Computed values

With r2SCAN meta-GGA, we obtain for SrCa2B12O21 [Pm] a crystallographic density Dx of 3.57 g cm⁻³, an E_hull (compound itself excluded from the hull) of 5 meV per atom and a cohesive energy of 6.69 eV/atom.
With r2SCAN meta-GGA, we obtain for Ba4O(O2)3 [I4/mmm] a theoretical direct gap Eg^dir of 2.09 eV.
With r2SCAN+rVV10, we obtain for MgGaOSCl [P-3m1] a net magnetization of 0.0 μB/atom.
Calculations on BSe [C2/m] with vdW-DF-cx yield a theoretical energy gap of 2.1 eV.